First-principles data

Task: estimate the r2SCAN result for an added sulfur atom in amorphous Ta4N5 (in one cell, at the highest saddle of the easiest endless path, with nearby atoms N 1.96, Ta 2.40, Ta 2.46, Ta 2.47, Ta 2.76 Å away) (remark: a learned potential made the glass).
Answer: lowest (imaginary) vibrational frequency of S in the frozen host, of three modes 192 cm⁻¹, S local vibrational mode (LVM) frequency (middle of three, fixed host) 377 cm⁻¹ and vibration frequency of the stiffest of the three sulfur modes in a static host 407 cm⁻¹